Calculated properties

compound & symmetry & case & method & remark & result \\
\hline
4H-SiC & - & interstitial tungsten (W$_{i}$), total magnetic moment 0 μB for q = +4 and 1 μB for q = +3 & DD-r2SCAN & an unsure charge correction & transition level above valence band (+4/+3) 0.20 eV; transition level below conduction band (+4/+3) 3.30 eV \\
oxygen interstitial defect in a-In-Ga-O, In/Ga = 3/1 & - & local structure when q = 0: peroxide unit, one O bound to Ga/In/In at 1.90/2.24/2.45 Å, the other to In/In at 2.18/2.28 Å & HSE06 & a learned potential made the glass; not checked against measurements, and a related check on crystals missed; one site in one model & transition level above valence band (0/-2) 1.72 eV \\
Ti-for-Te substitution in a freestanding 2H-phase MoTe$_2$ monolayer & - & - & r2SCAN+rVV10 & such values missed their lab check & transition level above valence band (+1/0) -0.07 eV; transition level below conduction band (+1/0) 1.24 eV; transition level relative to the vacuum level (+1/0) -5.14 eV \\
monoclinic HfO2 & P21/c & Cu on Hf's site, net spin 1 μB at charge -2 and 0 μB at charge -3 & DD-r2SCAN & - & transition level above valence band (-2/-3) 5.00 eV; transition level below conduction band (-2/-3) 1.58 eV \\
Li adatom on a freestanding InSe monolayer & - & - & rev-vdW-DF2 & a shallow level, mostly set by the cell's size; depends on the cell's size; such values missed their lab check & transition level above valence band (+1/0) 1.11 eV; transition level below conduction band (+1/0) 0.35 eV; transition level relative to the vacuum level (+1/0) -5.04 eV \\
α-Al$_2$O$_3$ & - & rhenium atom occupying an aluminum lattice site (ReAl) & DD-RSH-CAM & spin-orbit coupling matters here, and is left out; less sure for a partly filled d or f shell; the carriers may be the host's own; a charge may not be stable; the host's gap may be too wide & transition level above valence band (+4/+3) 1.34 eV; transition level below conduction band (+4/+3) 8.64 eV \\
BN & F-43m & interstitial Ta & G0W0@r2SCAN + r2SCAN relaxation energies & a lower state may be missing; not converged with the cell's size; spin-orbit coupling matters here, and is left out; less sure for a partly filled d or f shell; an unsure finite-size correction; a charge may not be stable; the host's gap may be too narrow; not checked against measurements & transition level above valence band (+2/+1) 2.27 eV \\
CuAu-ordered GaAlAs2 & P-4m2 & interstitial Ag, an ordered alloy & r2SCAN with HSE06 band edges & a lower state may be missing; the guest may have taken a host atom's site; less sure for a partly filled d or f shell & transition level above valence band (+1/-1) 1.50 eV; transition level below conduction band (+1/-1) 0.34 eV \\
alpha-quartz SiO$_2$ & P3$_2$21 & carbon–fluorine complex (C$_{O}$–F$_{i}$), energetically preferred configuration in each charge state & HSE06 & not checked against measurements & transition level above valence band (+1/0) 2.34 eV; pressure coefficient of the transition level's height above the valence band (+1/0) 33 meV/GPa; pressure coefficient of the transition level's depth below the conduction band (+1/0) 72 meV/GPa \\
Sn monovacancy in free-standing puckered SnSe monolayer & - & - & r2SCAN+rVV10 + spin-orbit coupling & a shallow level, mostly set by the cell's size; depends on the cell's size; one charge is never the lowest in HSE06 (negative U); such values missed their lab check & transition level above valence band (-1/-2) 0.56 eV; transition level below conduction band (-1/-2) 0.74 eV; transition level relative to the vacuum level (-1/-2) -4.08 eV \\
B-Ta$_2$O$_5$ & - & interstitial nitrogen (N$_{i}$) & HSE06 & a lower state may be missing; the host's gap is unsure; this method missed its lab check & transition level above valence band (0/-1) 3.05 eV; transition level below conduction band (0/-1) 1.71 eV; transition level above valence band (-1/-3) 3.78 eV; transition level below conduction band (-1/-3) 0.98 eV \\
Bi adsorbed on free-standing monolayer 1T-SnS$_2$ & - & - & r2SCAN+rVV10 + spin-orbit coupling & such values missed their lab check & transition level above valence band (+2/+1) 0.36 eV; transition level below conduction band (+2/+1) 1.59 eV; transition level relative to the vacuum level (+2/+1) -6.75 eV \\
beta-Si$_3$N$_4$ & - & interstitial silver (Ag$_{i}$) & r2SCAN with HSE06 band edges & a lower state may be missing; less sure for a partly filled d or f shell; the host's gap may be too narrow & transition level above valence band (-1/-3) 5.32 eV; transition level below conduction band (-1/-3) 0.44 eV \\
cubic diamond (C) & - & substitutional beryllium impurity (BeC), total magnetic moment 2 μB for q = 0 and 1 μB for q = -1 & DD-r2SCAN & the spin is unsure & transition level above valence band (0/-1) 1.17 eV; transition level below conduction band (0/-1) 4.41 eV \\
AlSb & F$\bar{4}$3m & interstitial carbon (C$_{i}$) & HSE06 & a lower state may be missing; spin-orbit coupling matters here, and is left out; this method missed its lab check & transition level above valence band (+1/0) 0.21 eV; transition level below conduction band (+1/0) 1.54 eV \\
B1 MgO & - & carbon atom occupying an oxygen lattice site (CO), energetically preferred configuration in each charge state & r2SCAN & not checked against measurements & transition level above valence band (0/-1) 3.02 eV; pressure coefficient of the transition level's height above the valence band (0/-1) 17 meV/GPa; pressure coefficient of the transition level's depth below the conduction band (0/-1) 44 meV/GPa \\